Task: estimate the r2SCAN on HSE06 geometries result for a carbon interstitial defect in aluminium nitride (charge +1, spin 1/2, about Cs symmetry, nucleus: Al with 3 N at 1.85 to 1.86 Å and 1 C at 1.95 Å, 2.72 Å from the atom with the most spin, mean of 2 alike).
Answer: ²⁷Al quadrupolar coupling constant 9.33 MHz and spin-up minus spin-down electron count in the atom's Voronoi cell 0.065 electrons

Task: estimate the r2SCAN on HSE06 geometries result for a magnesium substitutional on aluminum adjacent to an aluminum vacancy in α-aluminum(III) oxide [No. 167] (charge -1, spin 1/2, about C1 symmetry, nucleus: Al with 6 O at 1.82 to 1.99 Å, 1.92 Å from the atom with the most spin) (remark: the ground state is unsure).
Answer: ²⁷Al quadrupolar coupling constant 3.25 MHz and spin-up minus spin-down electron count in the atom's Voronoi cell -0.006 electrons